Calculated properties

Within r2SCAN+rVV10, Br₆Rb₂Tc (Fm3̄m, #225) is found to have a Tc–Br nearest-neighbor distance of 2.52 Å and a Rb–Br nearest-neighbor distance of 3.68 Å.